| Crystal | Space group | Case | Theory | Result |
|---|---|---|---|---|
| BaTi<sub>8</sub>O<sub>16</sub> | P-1 | (010) slab, outermost layer Ba, subsurface 2 O and, on the other side, outermost layer 2 O, subsurface 2 Ti | r2SCAN+U | average surface energy 0.87 J/m2; mean tensile surface stress τ (in-plane average) 0.4 N/m |
| CaCu<sub>2</sub>Ge<sub>2</sub> | I4/mmm | (001) slab, outermost layer Ca, subsurface Ge and, on the other side, outermost layer Ge, subsurface 2 Cu | r²SCAN | average surface energy 1.23 J/m2; mean tensile surface stress τ (in-plane average) -0.5 N/m |
| ScCo3Si2 | P6/mmm | (11-21) surface, ending in Co over ScCo2Si2 and, on the other side, ending in ScCo2Si2 over Co | r²SCAN | average surface energy 2.29 J/m2; mean tensile surface stress τ (in-plane average) 2.6 N/m |
| Sr3PdIrO6 | C2/c | (110) surface, ending in SrO over O and, on the other side, ending in Pd over O | r²SCAN | average surface energy 1.23 J/m2; energy separation of unfilled surface states below the conduction-band bottom 0.21 eV; mean tensile surface stress τ (in-plane average) 1.0 N/m |
| Ca<sub>4</sub>MgAu | F-43m | (110) slab, outermost layer Mg, subsurface 5 Ca and, on the other side, outermost layer Ca<sub>6</sub>Mg<sub>2</sub>Au<sub>2</sub>, subsurface Mg | r²SCAN | average surface energy 0.65 J/m2; mean tensile surface stress τ (in-plane average) 0.1 N/m |
| MgZr<sub>3</sub>PdPt<sub>2</sub>In<sub>2</sub> | Amm2 | (131) slab, outermost layer Pd<sub>0.5</sub>In (out of PdIn), subsurface Zr and, on the other side, outermost layer 0.5 Pd (out of PdIn), subsurface 2 Pt | r²SCAN | average surface energy 1.49 J/m2; mean tensile surface stress τ (in-plane average) 1.5 N/m |
| Ca2Pt2Al | C2/c | (001) surface, ending in half a plane of Al over Ca | r²SCAN | average surface energy 1.20 J/m2; mean tensile surface stress τ (in-plane average) 1.3 N/m |
| Ca<sub>2</sub>Ag<sub>3</sub>Au | Cm | (001) slab, outermost layer CaAu, subsurface Ag and, on the other side, outermost layer CaAg, subsurface Ag | r²SCAN | average surface energy 0.75 J/m2; mean tensile surface stress τ (in-plane average) 0.1 N/m |
| CaPd<sub>3</sub>P | Aea2 | (111) slab, outermost layer P, subsurface P and Ca<sub>2</sub>Pd<sub>3</sub> and, on the other side, outermost layer Ca<sub>2</sub>Pd<sub>2</sub>, subsurface Pd | r²SCAN | average surface energy 1.20 J/m2; mean tensile surface stress τ (in-plane average) 1.2 N/m |
| Hf<sub>3</sub>TiSb<sub>2</sub> | Immm | (101) slab, outermost layer Hf, subsurface Ti and, on the other side, outermost layer Sb, subsurface Hf | r²SCAN | average surface energy 1.67 J/m2; mean tensile surface stress τ (in-plane average) 1.4 N/m |
| Zr5Ge3 | P63/mcm | (10-11) surface, ending in 2 Zr over Ge and, on the other side, ending in Ge over Zr | r²SCAN | average surface energy 1.99 J/m2; mean tensile surface stress τ (in-plane average) 1.8 N/m |
| Y<sub>5</sub>Al<sub>2</sub>Sb | I4/mcm | (101) slab, outermost layer Y, subsurface Y and Al and, on the other side, outermost layer Y, subsurface Al | r²SCAN | average surface energy 1.19 J/m2; mean tensile surface stress τ (in-plane average) 0.7 N/m |
| Cu2GeTe3 | Imm2 | (011) surface, ending in half a plane of Cu over Te | r2SCAN+rVV10 | average surface energy 0.56 J/m2; mean tensile surface stress τ (in-plane average) 0.0 N/m |
| Ca<sub>2</sub>Cu<sub>2</sub>Ga | Immm | (101) slab, outermost layer Ca, subsurface Ga and, on the other side, outermost layer 2 Cu, subsurface Ca | r²SCAN | average surface energy 1.01 J/m2; mean tensile surface stress τ (in-plane average) 0.7 N/m |
| CsCl-type LaHg | Pm-3m | (111) slab, outermost layer La, subsurface Hg and, on the other side, outermost layer Hg, subsurface La | r²SCAN | average surface energy 0.88 J/m2; mean tensile surface stress τ (in-plane average) 0.9 N/m |
| Y<sub>2</sub>Co<sub>3</sub>Ni | R-3m | (10-11) slab, outermost layer Co, subsurface Y and, on the other side, outermost layer Y, subsurface Co<sub>2</sub>Ni | r²SCAN | average surface energy 1.76 J/m2; mean tensile surface stress τ (in-plane average) 3.5 N/m |
| MnFe2AuN(101) surface | P4/mmm | half a layer of MnFe termination above FeAuN | r²SCAN | average surface energy 1.94 J/m2; mean tensile surface stress τ (in-plane average) 0.5 N/m |
| chalcopyrite BeGeAs<sub>2</sub> | - | (101) slab, outermost layer half a layer of Be, subsurface As | r²SCAN | average surface energy 1.16 J/m2; mean tensile surface stress τ (in-plane average) 1.2 N/m |
| Ca<sub>3</sub>La<sub>2</sub>Si<sub>4</sub> | P2<sub>1</sub>/c | (11-1) slab, outermost layer half a layer of Ca, subsurface La | r²SCAN | average surface energy 0.95 J/m2; mean tensile surface stress τ (in-plane average) 0.5 N/m |
| NbRh<sub>2</sub>Cu | P4/mmm | (001) slab, outermost layer NbCu, subsurface 2 Rh and, on the other side, outermost layer 2 Rh, subsurface NbCu | r²SCAN | average surface energy 2.68 J/m2; mean tensile surface stress τ (in-plane average) 3.9 N/m |
| BaSr2FeO5 | Immm | (013) surface, ending in FeO over O and, on the other side, ending in O over SrO | r²SCAN | average surface energy 0.88 J/m2; mean tensile surface stress τ (in-plane average) 0.0 N/m |
| Zr5GeSb3 | P63/mcm | (0001) surface, ending in Zr2Ge over Zr3Sb3 and, on the other side, ending in Zr3Sb3 over Zr2Ge | r²SCAN | average surface energy 1.45 J/m2; mean tensile surface stress τ (in-plane average) 1.6 N/m |
| Sr2NiPt3Al4 | P-4m2 | (001) surface, ending in Al over NiPt and, on the other side, ending in Sr over Pt | r²SCAN | average surface energy 1.12 J/m2; mean tensile surface stress τ (in-plane average) 1.7 N/m |
| Ir2Al5 | P63/mmc | (10-11) surface, ending in Al over Al and 2 Ir and, on the other side, ending in Al over 2 Ir | r²SCAN | average surface energy 1.85 J/m2; mean tensile surface stress τ (in-plane average) 1.8 N/m |